| crystal | case | method | remark | r(Ru-Cl) at the TS, bond formed [Å] | Ru–Cl distance at the saddle point, shorter of two bonds broken by the reaction [Å] | Ru-Cl interatomic distance at the saddle point, longer of two bonds the reaction breaks [Å] | lower bound on the imaginary frequency of the transition state [cm⁻¹] |
|---|---|---|---|---|---|---|---|
| RuAl(110) with 4.0 Cl per nm² on its terrace | etch step *RuCl + *Cl → RuCl2(g) (the Ru is an adatom, and takes Cl from the terrace), 1.00 nm² cell | r2SCAN+rVV10 | its electronic state is in doubt; r2SCAN+rVV10's magnetism here may be an artefact | 2.49 | 3.13 | 3.18 | 56 |